Crystal  Space group  System  Method  Remark  Result
4H-SiC  P63mc  F on C's site next to vanadium (V, which isn't a vacancy) on Si's site, 4H polytype, charge +3, spin 1/2, on the quasi-cubic site of C and the quasi-cubic site of Si, about C1 symmetry, nucleus: Si with 4 C at 1.85 to 1.95 Å and 1 V at 2.58 Å, 2.58 Å from the atom with the most spin  HSE06  -  net spin on the atom (in its Voronoi cell) 0.007 electrons; net s spin on the atom (in its PAW sphere) 0.001 electrons; net p spin on the atom (in its PAW sphere) -0.001 electrons; net d spin on the atom (in its PAW sphere) 0.003 electrons
tetragonal NbAs  I41md  self-supporting film (orientation (112), thickness 0.68 nm), 6 atomic layers thick, inequivalent surfaces, Nb-terminated top covered by an ordered fluorine overlayer at 3.2 atoms nm⁻²  RPBE on rescaled r2SCAN geometries  functionals differ widely on its moments  density of states at the Fermi level (per atom of the conductor) 0.488 states/(eV atom)
monoclinic HfO2  -  W-Lu pair (W(Hf)–Lu(Hf)), ground-state configuration in each charge state  HSE06  the supercell may bias an open shell's anisotropy; not checked against measurements  slope of the formation energy with tensile biaxial strain in the (001) plane (charge 0) 2 meV/%; slope of the formation energy with tensile strain under uniaxial stress along [100] (charge 0) -3 meV/%
hydroxylated α-cristobalite SiO2(101) (single silanols, 4.9 OH/nm²)  -  band of the bend of CH bonded to two C and Hf (mixed with the C-C stretch of CH bonded to two C and Hf; the highest in wavenumber of 5 such; 4 modes per cell) at the reacting site after the step O-Hf(C5H5)2Cl* + H2O → O-Hf(C5H5)2(OH)* + HCl (earlier: HfCp2Cl2 binds at O-H and loses Cl as HCl), cell covering 1.6 square nanometres  r2SCAN+rVV10  the product may have lower forms  share of the named motion in the band 59 %
thermal ALD of Ir on Ir(100) from Ir(CH2CHCH2)(CO)3, then O3  -  doses: 10 Pa for 2 s then 100 Pa for 10 s, with 5 s purges  a mean-field microkinetic model on r2SCAN+rVV10//rev-vdW-DF2 (worse than guessing on published processes)  this model missed its lab check; the precursor already loosens a ligand as it lands; the model has no sink for the precursor's carbon, so any that stays limits growth; no growth of Ir, with solid C favoured; that may be false, as this functional puts deposition too far uphill  net Ir growth per cycle (100 °C) 0.00 atoms/nm²
atomic N adsorbed on β-Si3N4(0001) with 6.0 Cl and 6.0 NH per nm²  -  coverage 0.67 per nm², reacted: NCl (with Cl from the surface, on Si)  ωB97M-V//r2SCAN+rVV10  not checked against measurements; other products may be lower  reactive adsorption energy from the gas (negative if exothermic) -1.51 eV
hydrogen-containing amorphous carbon (36 at.% H, cell formula C96H54)  -  reaction C=C + NH3 → C(NH2)-CH of one molecule with one C=C bond, minimum encountered when sampling such bonds  r2SCAN on r2SCAN+rVV10 geometries  barely checked against measurements; the glass is a bond-switching model; probably about 0.2 eV too low, to judge by coupled cluster on molecules  transition-state energy (relative to the free gas and the empty glass) 1.90 eV
wurtzite GaN  P63mc  Ca-Al pair (Ca(Ga)–Al(Ga)), 0 charge state, S = 1/2, symmetry close to C1  HSE06  -  net spin on all the Al atoms 0.00 electrons; net spin on all the Ca atoms 0.04 electrons; net spin on all the Ga atoms -0.02 electrons; net spin on all the N atoms 0.98 electrons
elementary step Si2H6* → SiH3SiH2* + H* on Cl-covered Ru(0001) with 5.9 preadsorbed Cl atoms per nm²  -  1.02 nm² of surface per periodic cell  rev-vdW-DF2  not checked against measurements; an adsorbate has partly split; it may split as it lands  reaction energy (each species adsorbed separately) -0.56 eV
p(2×2) asymmetric-dimer model of clean Si(100)  -  one impact of a neutral 25 eV C atom, normal incidence, impact line 1.79 Å from a top Si atom and 0.84 Å from another Si atom 1.4 Å below the top, slab at 0 K, at peak force on the projectile  PBEsol on r2SCAN geometries  not checked against measurements; one trajectory, not a mean  potential energy (relative to the slab at rest and the projectile far away) 6.61 eV
gaseous H2Se  -  name: hydrogen selenide  binary-encounter-Bethe (BEB) theory on Hartree-Fock orbitals with an ωB97M-V threshold  this method missed its lab check  peak total electron-impact ionization cross section 5.14 Å²
antiferrodistortive SrTiO3  -  substitutional Ag on the Ti site, charge 0, spin 1/2, about C1 symmetry, nucleus: O with 1 Ti at 1.87 Å, 1 Ag at 2.10 Å and 3 Sr at 2.57 to 2.78 Å, 2.1 Å from the atom with the most spin  PBEsol on HSE06 geometries  this charge is never the stable one; some of the distortion may be the host's own  isotropic ¹⁷O hyperfine coupling a -67.4 MHz; axial ¹⁷O hyperfine coupling b (A∥ = a + 2b) -31.0 MHz; quadrupole coupling eQVzz/h of ¹⁷O -4.45 MHz; net spin on the atom (in its Voronoi cell) 0.197 electrons
the gas-phase insertion Ta(CH3)3Cl2 + SiF2 → Ta(SiF2CH3)(CH3)2Cl2  -  -  ωB97X-D3(BJ)  -  Ta-C distance (broken bond, in the product) 3.93 Å; Ta-C Mayer bond order (broken bond, in the product) 0.00; Ta-Si distance (new bond in the product) 2.62 Å; Ta-Si Mayer bond order (new bond in the product) 0.94; Si-C distance (new bond in the product) 1.85 Å; Si-C Mayer bond order (new bond in the product) 1.14
bare monoclinic ZrO2(-111)  -  surface O atom (bonded to 2 Zr, and to Sn of the adsorbate; 0.1 Å above the adsorbate-free surface's top heavy atom) beside intact adsorbed Sn(NMe2)4, coverage 0.75 per nm²  r2SCAN on r2SCAN+rVV10 geometries  -  Bader charge of O (ground state) -1.29 e; Bader charge of O (with the core hole, counting its charge) -0.81 e
AlN(0001), with three F for every four top Al atoms  -  C atom (bonded to O and 2 C; one of 2 alike) of intact adsorbed acetylacetone (enol), coverage 1.00 per nm²  HSE06 ΔSCF on r2SCAN+rVV10 geometries  not checked against measurements; the slab has an unscreened polarization field; a bond of the surface opens; less sure, as electrons probably drifted into a level that the hole pulls down  core-level C 1s binding-energy shift (relative to C bonded to O and 2 C in gaseous Hacac, C-O 1.25 Å, C-C 1.43 to 1.50 Å) 0.97 eV
sapphire (Al2O3)  -  substitutional Pd on the Al site, charge 0, spin 1/2, about C1 symmetry, nucleus: O with 3 Al at 1.82 to 1.96 Å and 1 Pd at 2.14 Å, 2.14 Å from the atom with the most spin  r2SCAN on HSE06 geometries  -  quadrupole coupling eQVzz/h of ¹⁷O 2.15 MHz; net spin on the atom (in its Voronoi cell) 0.149 electrons